Ge1 N8 Y6 Zn1 [#111], substitutional Si on the Ge site, 1 out of 4 | PBEsol | substitution energy E_sub: -1.90 eV
HfSi2 (hafnium disilicide) [#15], substitutional Ag on the Hf site, 1 out of 10 | HSE06 | substitution energy E_sub: 4.20 eV
famatinite-type InGa3P4, substitutional Ge on the In site, 1 out of 4 | AM05 (remark: doubtful: it includes the strain energy of another functional's geometry) | substitution energy E_sub: 1.09 eV
In2S3 (indium(III) sulfide) [#55], substitutional Se on the S site (site 2 of 3), 1 out of 24 | MACE-MPA-0+D3(BJ) (machine-learned potential) | substitution energy E_sub: 0.21 eV
As4 Ga1 In3 [#6], substitutional S on the As site (site 4 of 4), 1 out of 16 | PBEsol | substitution energy E_sub: -0.04 eV
Cd3Zn3SeTe5 [P1], In substituting for Cd (site 2 of 3), 1 in 6 | LDA (remark: doubtful: it includes the strain energy of another functional's geometry) | substitution energy E_sub: 0.63 eV
Mg5In4Ga [P4/mmm], Cd substituting for In (site 2 of 2), 1 in 16 | r2SCAN | substitution energy E_sub: 0.10 eV
La1 N3 Zn3 [#194], substitutional Cu on the Zn site (4-fold site), 1 out of 18 | MACE-MPA-0 (machine-learned potential) | substitution energy E_sub: 0.83 eV
chalcopyrite cadmium silicon phosphide, substitutional Ni on the Si site, 1 out of 8 | PBEsol | substitution energy E_sub: 1.73 eV
Hg5 Se1 Te4 [#8], substitutional Ag on the Hg site (site 5 of 5), 1 out of 15 | r2SCAN | substitution energy E_sub: 0.45 eV
Mg3Sc2Au2Zn [P-4m2], Ni substituting for Zn, 1 in 4 | MS-B86bl (remark: doubtful: it includes the strain energy of another functional's geometry) | substitution energy E_sub: 0.28 eV
NbSe2 (niobium diselenide) [#194], substitutional Sc on the Nb site (site 2 of 2), 1 out of 12 | SevenNet-l3i5 (machine-learned potential) (remark: doubtful: it includes the strain energy of another functional's geometry) | substitution energy E_sub: -1.12 eV